Computed values

3C-SiC in F-43m, Ru replacing Si, 3C polytype, charge +1, spin 1/2, about D2d symmetry, nucleus: Si with 4 C at 1.88 to 1.89 Å, 5.35 Å from the atom with the most spin, mean of 4 alike by PBEsol on HSE06 geometries -> net spin on the atom (in its Voronoi cell) 0.001 electrons
HfO2 in Pca21, Al on Hf's site next to Sc on Hf's site, charge -1, spin 1/2, about C1 symmetry, nucleus: Hf with 7 O at 2.05 to 2.25 Å, 3.61 Å from the atom with the most spin by r²SCAN on HSE06 geometries (remark: this charge is never the stable one; the electron may be partly the host's own) -> net spin on the atom (in its Voronoi cell) -0.001 electrons
zinc-blende SiGe in F-43m, Cr on Si's site, an ordered alloy, charge 0, spin 1, about Td symmetry, nucleus: Ge with 4 Si at 2.40 Å, 6.05 Å from the atom with the most spin, mean of 12 alike by r²SCAN on HSE06 geometries (remark: may be spin-contaminated) -> net spin on the atom (in its Voronoi cell) -0.015 electrons
diamond cubic Si in Fd-3m, Ga on Si's site next to Pt on Si's site, charge 0, spin 1/2, about Cs symmetry, nucleus: Si with 4 Si at 2.35 to 2.36 Å, 3.95 Å from the atom with the most spin, mean of 2 alike by r²SCAN on HSE06 geometries -> net spin on the atom (in its Voronoi cell) 0.037 electrons
C in Fd-3m, Al on C's site next to B on C's site, charge +1, spin 1/2, about Cs symmetry, nucleus: C with 3 C at 1.50 to 1.52 Å and 1 Al at 1.80 Å, 2.88 Å from the atom with the most spin, mean of 2 alike by r²SCAN on HSE06 geometries (remark: probably depends on the cell's size) -> net spin on the atom (in its Voronoi cell) 0.042 electrons
wurtzite AlN in P63mc, Pt on Al's site, charge 0, spin 3/2, about C3v symmetry, nucleus: Pt with 4 N at 2.09 to 2.10 Å, part of the defect and with the most spin by PBEsol on HSE06 geometries -> net spin on the atom (in its Voronoi cell) 1.368 electrons
monoclinic ZrO2 in P2_1/c, Ta replacing Zr neighboring Cl replacing O, charge -1, spin 1/2, on the O site with 3 Zr at a mean 2.09 Å, about C1 symmetry, nucleus: Zr with 6 O at 2.03 to 2.26 Å and 1 Cl at 2.60 Å, 3.64 Å from the atom with the most spin by HSE06 (remark: this charge is never the stable one) -> net spin on the atom (in its Voronoi cell) 0.003 electrons, net s spin on the atom (in its PAW sphere) 0.002 electrons, net d spin on the atom (in its PAW sphere) 0.001 electrons
hexagonal La2O3 in P-3m1, Hf on La's site next to interstitial O, charge +2, spin 1/2, about C1 symmetry, nucleus: La with 7 O at 2.35 to 2.75 Å, 2.75 Å from the atom with the most spin by DD-PBE0 on HSE06 geometries -> net spin on the atom (in its Voronoi cell) -0.009 electrons